Calculated properties

We ran ωB97M-V//ωB97X-D3(BJ) on the formation of the N2⁺/Cr(CO)5⁻ ion pair in electron collisions with free Cr(CO)5(N2) molecules (remark: not checked against measurements) and found that its thermochemical threshold at 0 K is 14.87 eV.
When the gas-phase dissociative ionization e⁻ + MnCp(CO)(PH3) → MnCp(PH3) + CO⁺ + 2 e⁻ is calculated with ωB97M-V//ωB97X-D3(BJ) (remark: not checked against measurements; a ground state's spin is unsure), the thermochemical threshold at 0 K is 15.28 eV.
When the gas-phase dissociative electron attachment e⁻ + SnCpCl3 → SnCpCl2⁻ + Cl is calculated with r2SCAN-D4//ωB97X-D3(BJ) (remark: not checked against measurements), the thermochemical threshold at 0 K is -0.11 eV.
When the gas-phase dissociative electron attachment e⁻ + BCl2(StBu) → BCl2 + StBu⁻ is calculated with CCSD(T)//ωB97X-D3(BJ) (remark: not checked against measurements), the thermochemical threshold at 0 K is 2.34 eV.
We ran B2GP-PLYP-D3(BJ)//ωB97X-D3(BJ) on the gas-phase dissociative electron attachment e⁻ + Co(C2Me2)(CO)2(NO) → Co(CO)2(NO)⁻ + MeC≡CMe (C2Me2: 2-butyne) (remark: not checked against measurements) and found that its thermochemical threshold at 0 K is -0.53 eV.
We ran B2GP-PLYP-D3(BJ)//ωB97X-D3(BJ) on the gas-phase dissociative electron attachment e⁻ + Hf(OMe)4(NMe3) → Hf(OMe)4⁻ + NMe3 (remark: not checked against measurements) and found that its thermochemical threshold at 0 K is 1.67 eV.
We ran r2SCAN-D4//ωB97X-D3(BJ) on the gas-phase dissociative electron attachment e⁻ + Te(tBu)Cl → TeCl⁻ + tBu (remark: not checked against measurements) and found that its thermochemical threshold at 0 K is -0.42 eV.
We ran PBE0-D3(BJ)//ωB97X-D3(BJ) on the gas-phase dissociative ionization e⁻ + VCl3(NiPr2) → VCl3 + NiPr2⁺ (rearranged) + 2 e⁻ (remark: not checked against measurements) and found that its thermochemical threshold at 0 K is 7.39 eV.
When the gas-phase dissociative ionization e⁻ + MgCl(NiPr2) → MgCl + NiPr2⁺ (rearranged) + 2 e⁻ is calculated with r2SCAN-D4//ωB97X-D3(BJ) (remark: not checked against measurements), the thermochemical threshold at 0 K is 7.56 eV.
We ran CCSD(T)//ωB97X-D3(BJ) on the gas-phase dissociative ionization e⁻ + SiMe2(OtBu) → SiMe2⁺ + OtBu + 2 e⁻ (remark: not checked against measurements) and found that its thermochemical threshold at 0 K is 11.69 eV.
We ran CCSD(T)//ωB97X-D3(BJ) on the gas-phase dissociative ionization e⁻ + CoH(chd) → Co(chd) + H⁺ + 2 e⁻ (chd: 1,3-cyclohexadiene) (remark: not checked against measurements; spin-contaminated; a ground state's spin is unsure) and found that its thermochemical threshold at 0 K is 16.74 eV.
When the gas-phase ion-pair formation e⁻ + MgCp2(NH3) → MgCp2⁻ + NH3⁺ + e⁻ is calculated with r2SCAN-D4//ωB97X-D3(BJ) (remark: not checked against measurements), the thermochemical threshold at 0 K is 10.55 eV.